First-principles data

Within GGA-PBEsol, Mn/Mo(110) (single adatom, 1.5% biaxial tensile strain) (remark: not checked against measurements) is found to have a hopping diffusion barrier in the easiest direction of 0.310 eV. Within r²SCAN+rVV10, a single Au adatom on W(110) under 3% of biaxial tension (remark: not checked against measurements) is found to have a hopping diffusion barrier in the easiest direction of 0.265 eV. Within rev-vdW-DF2, a Cl monomer on bare NiAl(110) (remark: the same calculation in r2SCAN+rVV10 missed its lab check on barriers) is found to have a hopping diffusion barrier in the easiest direction of 0.016 eV and a hopping diffusion barrier in the second easiest direction of 0.117 eV. Within r²SCAN+rVV10, a Cl monomer on Ag(100) (remark: this method missed its lab check on barriers) is found to have a hopping diffusion barrier in the easiest direction of 0.155 eV. the Co adatom on pseudomorphic 2 ML Ni/Ru(0001) was studied in GGA-PBEsol (remark: not checked against measurements; it may sink or react before it hops; it's partly embedded in the top layer; the added element's arrangement is assumed), where its hopping diffusion barrier in the easiest direction equals 0.210 eV. Within GGA-PBEsol, an isolated Ta adatom on Cu(111) under 3% biaxial compressive strain (remark: not checked against measurements) is found to have a hopping diffusion barrier in the easiest direction of 0.039 eV. a single V adatom on bare TiN(111), ending in Ti was studied in r²SCAN+rVV10 (remark: this method missed its lab check on barriers; the program warned about an electronic state; the slab's magnetism may be an artefact), where its hopping diffusion barrier in the easiest direction equals 0.130 eV. Within RPBE, a single Zr adatom on bare TiC(100) (remark: the same calculation in r2SCAN+rVV10 missed its lab check on barriers) is found to have a hopping diffusion barrier in the easiest direction of 0.571 eV. a single Zr adatom on bare ZrN(100) was studied in rev-vdW-DF2 (remark: the same calculation in r2SCAN+rVV10 missed its lab check on barriers; the program warned about an electronic state), where its hopping diffusion barrier in the easiest direction equals 0.760 eV. Within GGA-PBEsol, a single N adatom on the clean (0001) surface of α-quartz SiO2, reconstructed into siloxane bridges (remark: the same calculation in r2SCAN+rVV10 missed its lab check on barriers; the adatom is metastable, as it's lower once it enters or rearranges the surface) is found to have a hopping diffusion barrier in the easiest direction of 0.000 eV and a hopping diffusion barrier in the second easiest direction of 0.005 eV. a single tungsten adatom on the silicon (100)-(2×1) surface with one hydrogen atom bonded to every dimer atom was studied in GGA-PBEsol (remark: the same calculation in r2SCAN+rVV10 missed its lab check on barriers; the adatom is metastable, as it's lower once it enters or rearranges the surface; it may sink or react before it hops; it lies within the top layers, so is no ordinary adatom; it has partly or wholly broken a bond of the surface; assumes that the spin changes freely along the path), where its hopping diffusion barrier in the easiest direction equals 1.207 eV. Within r²SCAN+rVV10, an isolated Al adatom on Au(111) under 3% biaxial compressive strain (remark: not checked against measurements) is found to have a hopping diffusion barrier in the easiest direction of 0.102 eV and a barrier for exchange with a surface atom of 0.299 eV. Au/Rh(111) (single adatom, 3% biaxial tensile strain) was studied in r²SCAN+rVV10 (remark: not checked against measurements; the slab's magnetism may be an artefact), where its hopping diffusion barrier in the easiest direction equals 0.139 eV. Within HSE06//r²SCAN+rVV10, an isolated Mg adatom on clean anatase TiO2(101) (remark: the same calculation in r2SCAN+rVV10 missed its lab check on barriers; the adatom is metastable, as it's lower once it enters or rearranges the surface; it may sink or react before it hops; it lies within the top layers, so is no ordinary adatom; the program warned about an electronic state; assumes that the spin changes freely along the path) is found to have a hopping diffusion barrier in the easiest direction of 1.516 eV and a hopping diffusion barrier in the second easiest direction of 2.269 eV. Within r²SCAN+rVV10, a single Au adatom on bare CoSi2(111), ending in a Si-Co-Si trilayer (remark: this method missed its lab check on barriers; a lower route may have been missed) is found to have a hopping diffusion barrier in the easiest direction of 0.563 eV. Within RPBE, an Os monomer on Pd(111) (remark: the same calculation in r2SCAN+rVV10 missed its lab check on barriers; functionals disagree on its spin; the slab's magnetism may be an artefact) is found to have a hopping diffusion barrier in the easiest direction of 0.092 eV.